{"compound": "Pt_1 on Rh(110)", "method": "DFT (PBEsol)", "adatom–Rh bond length (shortest) at the lowest-barrier diffusion transition state [Å]": 2.44, "h_TS of the easiest hop (zero at the clean surface's outermost atom) [Å]": 1.28, "net atomic charge from Bader analysis at the saddle of the easiest hop [e]": -0.28, "absolute Hirshfeld spin moment of the adatom at the saddle point of the easiest hop [μ_B]": 0.00}